Within r2SCAN (on a learned potential's structures, which DFT didn't relax again where its forces were small, with any size correction from that potential's own relaxations), Ga2Si2O7 (space group P21/c) is found to have a migration barrier for interstitial Cu along the easiest path of 1.343 eV.
Within r2SCAN (on a learned potential's structures, which DFT didn't relax again where its forces were small, with any size correction from that potential's own relaxations), V3NaO8 (space group P21/m, monoclinic) (remark: here with no correction for the supercell's size) is found to have a migration barrier for interstitial Cu along the easiest path of 0.117 eV.
Within r2SCAN (on a learned potential's structures, which DFT didn't relax again where its forces were small, with any size correction from that potential's own relaxations), Ba2CaWO6 (space group I4/m) (remark: here with no correction for the supercell's size) is found to have a migration barrier for interstitial Cu along the easiest path of 1.093 eV.
WZnBa2O6 (space group Fm-3m, cubic) was studied in r2SCAN (on a learned potential's structures, which DFT didn't relax again where its forces were small, with any size correction from that potential's own relaxations) (remark: here with no correction for the supercell's size), where its migration barrier for interstitial Cu along the easiest path equals 0.495 eV.
ZnGd2BaO5 (space group Pnma, orthorhombic) was studied in r2SCAN (on a learned potential's structures, which DFT didn't relax again where its forces were small, with any size correction from that potential's own relaxations) (remark: here with no correction for the supercell's size), where its migration barrier for interstitial Cu along the easiest path equals 0.449 eV.
Within r2SCAN+U (on a learned potential's structures, which DFT didn't relax again where its forces were small, with any size correction from that potential's own relaxations), V3Mn2AgCa2O12 (space group I41/acd, tetragonal) is found to have a migration barrier for interstitial Cu along the easiest path of 1.033 eV.
Within r2SCAN (on a learned potential's structures, which DFT didn't relax again where its forces were small, with any size correction from that potential's own relaxations), SnHf3O8 (space group P2, monoclinic) is found to have a migration barrier for interstitial Cu along the easiest path of 0.428 eV.
WCaO4 (space group I41/a, tetragonal) was studied in r2SCAN (on a learned potential's structures, which DFT didn't relax again where its forces were small, with any size correction from that potential's own relaxations), where its migration barrier for interstitial Cu along the easiest path equals 1.084 eV.
Within r2SCAN+U (on a learned potential's structures, which DFT didn't relax again where its forces were small, with any size correction from that potential's own relaxations), MoCoCa2O6 (space group P21/c, monoclinic) is found to have a migration barrier for interstitial Cu along the easiest path of 0.491 eV.
Within r2SCAN (on a learned potential's structures, which DFT didn't relax again where its forces were small, with any size correction from that potential's own relaxations), V2ZnO6 (space group C2/m, monoclinic) (ion: Cu, by: interstitial, directions: 1) is found to have a migration barrier for interstitial Cu along the easiest path of 0.664 eV.
orthorhombic BaCO3 (space group Pnma, orthorhombic) was studied in r2SCAN (on a learned potential's structures, which DFT didn't relax again where its forces were small, with any size correction from that potential's own relaxations), where its migration barrier for interstitial Cu along the easiest path equals 0.585 eV.
titanite (TiCaSiO5) (space group C2/c, monoclinic) was studied in r2SCAN (on a learned potential's structures, which DFT didn't relax again where its forces were small, with any size correction from that potential's own relaxations) (remark: here with no correction for the supercell's size), where its migration barrier for interstitial Cu along the easiest path equals 0.929 eV.
foordite Nb2SnO6 (ion: Cu, by: interstitial, directions: 1) was studied in r2SCAN (on a learned potential's structures, which DFT didn't relax again where its forces were small, with any size correction from that potential's own relaxations) (remark: here with no correction for the supercell's size), where its migration barrier for interstitial Cu along the easiest path equals 0.434 eV.
FeMnSiO4 (space group Pnma, orthorhombic) (ion: Cu, by: interstitial, directions: 1) was studied in r2SCAN+U (on a learned potential's structures, which DFT didn't relax again where its forces were small, with any size correction from that potential's own relaxations), where its migration barrier for interstitial Cu along the easiest path equals 1.073 eV.
SrV2O5 (space group Pmmn) (ion: Cu, by: interstitial, directions: 1) was studied in r2SCAN (on a learned potential's structures, which DFT didn't relax again where its forces were small, with any size correction from that potential's own relaxations), where its migration barrier for interstitial Cu along the easiest path equals 0.102 eV.
LaPO (space group P21/m, monoclinic) (ion: Cu, by: interstitial, directions: 1) was studied in r2SCAN (on a learned potential's structures, which DFT didn't relax again where its forces were small, with any size correction from that potential's own relaxations) (remark: here with no correction for the supercell's size), where its migration barrier for interstitial Cu along the easiest path equals 0.365 eV.